DFT results

compound; symmetry; method; result
NaPS₄Tl₂; I-42m, #121; r²SCAN+rVV10; "valence-band hole effective mass within the ab plane 0.79 mₑ; effective mass of holes in the c direction 2.3 mₑ"
RbCmSe4; P4/nbm; r²SCAN+rVV10; valence-band hole effective mass within the ab plane 0.40 mₑ